{"compound": "Mo(CO)6 adsorbed on the clean Rh(111) surface", "system": "coverage 1.01 per nm², intact", "method": "r2SCAN+rVV10", "remark": "at best metastable, as a reacted form is lower in r2SCAN+rVV10", "deformation energy of the surface [eV]": 0.00, "deformation energy of the adsorbate [eV]": 0.03, "interaction energy of the deformed adsorbate and surface [eV]": -0.65, "nonlocal dispersion term of the adsorption energy [eV]": -0.54}
{"compound": "gas-phase dissociative electron attachment e⁻ + BMe2(NEtMe) → BMe2 + NEtMe⁻", "method": "ωB97M-V//ωB97X-D3(BJ)", "remark": "not checked against measurements", "thermochemical threshold energy at 0 K [eV]": 4.72}
{"compound": "ZrSe2 bilayer with antiparallel layers shifting laterally from AbC AcB to AbC BaC stacking order", "system": "under a vertical pressure of 2 GPa, sites lettered from the bottom, anions in capitals", "method": "r2SCAN+rVV10", "remark": "not checked against measurements", "2D elastic constant C11 of one layer [N/m]": 72.7, "2D elastic constant C12 of one layer [N/m]": 13.8}
{"compound": "hydroxylated α-cristobalite SiO2(101) with 4.9 single silanols per nm²", "system": "reaction O-Sn(NMe2)3* + OH → O-Sn(NMe2)2(OH)* + NMe2 (ligand's substitution by a radical; following O-H* + Sn(NMe2)4 → O-Sn(NMe2)3* + HNMe2; the grafted Sn is bonded to one O of the surface), 1.63 nm² cell", "method": "r2SCAN+rVV10", "remark": "not checked against measurements", "reaction energy (from the separated reactants to the separated products) [eV]": -1.37, "reaction energy (from the separated reactants to the separated products, at the best site found) [eV]": -1.46, "reaction energy (from the separated reactants to the adsorbed products, before desorption) [eV]": -2.04, "desorption energy of the gaseous product [eV]": 0.66}
{"compound": "amorphous InGaZnO4 with 6.9 OH per nm²", "system": "F atom (bonded to C; one of 6 alike) of intact adsorbed hexafluoroacetylacetone (enol), coverage 0.86 per nm²", "method": "r2SCAN ΔSCF on r2SCAN+rVV10 geometries", "remark": "not checked against measurements; one small patch, and a learned potential made the glass; the surface is metastable, as it has a lower form; at best metastable, as a reacted form is lower; a bond of the surface opens", "core-level F 1s binding-energy shift (relative to F bonded to C in gaseous Hhfac, 1.35 Å from its heavy neighbour) [eV]": -1.28, "initial-state part of the F 1s shift (relative to F bonded to C in gaseous Hhfac, 1.35 Å from its heavy neighbour) [eV]": -0.49, "final-state (screening) part of the F 1s shift (relative to F bonded to C in gaseous Hhfac, 1.35 Å from its heavy neighbour) [eV]": -0.79}
{"compound": "CoSi2(111) (bare, Si-Co-Si termination)", "system": "Cl atom (bonded to Si and Co of the surface; one of 2 alike) of reacted SOCl2 (split into OS (on Co and Si) and 2 × Cl (on Co and Si)), coverage 0.91 per nm²", "method": "r2SCAN+rVV10", "remark": "other products may be lower", "bond length Cl-Si (to the surface) [Å]": 2.18, "bond length Cl-Co (to the surface) [Å]": 2.38, "height above the adsorbate-free surface's top heavy atom [Å]": 1.7}
{"compound": "(100) surface of β-ZrF4", "system": "reaction Zr* + 4 F* + 2 Zn(C2H5)2(g) → Zr vacancy + ZrF2(C2H5)2(g) + 2 ZnF(C2H5)(g) at a top Zr atom (originally bonded to 6 F), 1.54 nm² cell", "method": "ωB97M-V//r2SCAN+rVV10", "remark": "r2SCAN+rVV10 missed its lab check on which materials etch", "overall reaction energy per atom removed [eV]": 5.89}
{"compound": "gas-phase dissociative electron attachment e⁻ + Mg(NEtMe)(OH) → Mg(NEtMe) + OH⁻", "method": "r2SCAN-D4//ωB97X-D3(BJ)", "remark": "not checked against measurements", "thermochemical threshold energy at 0 K [eV]": 2.89}